{"compound": "CdAs₂", "space_group": "No. 98", "method": "PBEsol", "calculated lowest direct band-gap energy E_dir [eV]": 0.830}